First-principles data

| formula | space group | system | theory | remark | result | observed |
|---|---|---|---|---|---|---|
| NaP2BiSe6 | P21 | - | PET-OMat-S (machine-learned potential) | - | lowest zone-center optical phonon frequency (negative if imaginary) 26.30 cm-1 | - |
| TaVS5 | Pmm2 | at 6 GPa | PBE | doubtful | computed band-gap energy 0.00 eV | - |
| Ti2CdP2 | P4mm | at 10 GPa | PBEsol | - | density ρ 4.932 g cm⁻³; mean nearest-neighbour (NN) spacing 2.398 Å; mean first-shell distance at the P site 2.411 Å | - |
| Sc2Hf3C4N | R3m | - | MACE-MPA-0 (machine-learned potential) | - | bulk elastic modulus 216 GPa | - |
| Pt3CoGeSi3 | Pm | at 4 GPa | PBE | - | volume per atom 14.4 Å3/atom | - |
| TiLi8O6 | R-3 | - | rigid-ion Morse (force field) | - | volume per atom 8.5 Å3/atom | - |
| WNbS2Se2 | P3m1 | - | LDA | doubtful: it includes the strain energy of another functional's geometry | formation energy -0.92 eV per atom | - |
| GaIn3O6 | R3 | -2.4% biaxial strain in the (11-20) plane | PET-MAD-S 1.6 (machine-learned potential) | - | volume per atom 11.5 Å3/atom | - |
| ZnK6Te4 | P63mc | - | LDA | - | CBM effective mass 0.24 m_e | - |
| MoWO4 | P-6m2 | - | LDA | - | CBM effective mass 0.64 m_e | - |
| Rh6NbTa | P4/mmm | - | PW91 | - | DOS within ~0.2 eV of EF 0.544 states/eV per atom | - |
| TaVC2 | P-6 | - | PET-MAD-S 1.6 (machine-learned potential) | - | volume per atom 10.9 Å3/atom | - |
| AlInS3 | Cm | - | r2SCAN+D4 | - | CBM effective mass 0.40 m_e | - |
| Sn2Mn4O9F2 | C2/m | - | PBE+U | - | highest spin magnetic moment among all atomic sites 3.330 μB | - |
| MoVNbO8 | Cm | +1% uniaxial strain along [001] | PBEsol | - | mh* (harmonic average over directions) 2.129 m_e; ΔE vs. the undeformed cell 0.273 meV atom⁻¹; applied uniaxial stress (σ > 0 for tension) 1.087 GPa | - |
| HfTi3O8 | C222 | - | PBEsol | - | cell length a 5.398 Å; lattice parameter b 9.840 Å; unit cell dimension c 5.403 Å; density ρ 5.208 g cm⁻³; mean nearest-neighbour (NN) spacing 1.937 Å | - |
| TaReS4 | P-6m2 | - | PBE | - | DOS within ~0.2 eV of EF 0.725 states/eV per atom | - |
| Ba2OTe | P3m1 | at 3 GPa | HSE06@PBE | - | computed band-gap energy 1.69 eV | Ba2OTe (P4/nmm) at ambient pressure: optical gap = 3.0 eV (approximate value) |
| OsAl2 | I4/mmm | - | r²SCAN | without LO-TO splitting | highest Γ-point phonon frequency 472 cm-1 | - |
| alpha-gallium oxide | - | +1.2% biaxial strain in the (0001) plane | PET-OMat-S (machine-learned potential) | - | ΔE vs. the undeformed cell 3.716 meV atom⁻¹; mean in-plane stress (negative in compression) 4.835 GPa | - |
| Sc2AlN3 | C2/m | C2/m order with 50% unlike pairs | PET-MAD-S 1.6 (machine-learned potential) | - | volume per atom 10.4 Å3/atom | - |
| ZrVSi2 | Pmc21 | - | PBE+rVV10L | doubtful: it includes the strain energy of another functional's geometry | formation energy -0.58 eV per atom | - |
| NiNaF3 | Pm-3m | on the lattice of NiHgF3 | MACE-MPA-0 (machine-learned potential) | - | speed of sound (longitudinal, polycrystalline) 5.432 km s⁻¹; transverse sound velocity vt of the polycrystalline aggregate 3.040 km s⁻¹; elastic Debye temperature θD 423.1 K | - |
| Co4HfZrSi4 | C2/m | +2% biaxial strain in the (010) plane, other dimensions held | PBEsol | - | computed band-gap energy 0.00 eV | - |
| HgSnSeTe | P4/mmm | - | PET-MAD-S 1.6 (machine-learned potential) | - | G_VRH 21.62 GPa; Hill-averaged Young's modulus 56.74 GPa; elastic stiffness c11 93.75 GPa; elastic stiffness c12 49.59 GPa; elastic stiffness c13 26.29 GPa; elastic stiffness c33 72.25 GPa | - |
| MgN2O6 | Pa-3 | - | PBEsol | - | volume per atom 12.0 Å3/atom | - |
| Fe3VN | Pm-3m | - | MACE-MPA-0 (machine-learned potential) | - | volume per atom 10.5 Å3/atom | - |
| BiFeO3 | Pm-3m | - | r²SCAN | - | computed band-gap energy 0.00 eV | - |
| MnCaO2 | C2/m | - | r²SCAN | - | magnetic moment per atom 0.00 μB/atom | - |
| BaFe2P2 | I4/mmm | - | RPBE | - | DOS within ~0.2 eV of EF 0.536 states/eV per atom | - |
| GaVO4 | Cmmm | - | GW (G₀W₀@PBEsol) | - | computed smallest direct gap 1.601 eV | - |
| Mg2SSe | R3m | - | PBEsol | - | density ρ 2.729 g cm⁻³; mean nearest-neighbour (NN) spacing 2.478 Å; cell length a 4.093 Å; unit cell dimension c 20.09 Å; ⟨dNN⟩ (Mg site, 4-fold coordination) 2.509 Å | - |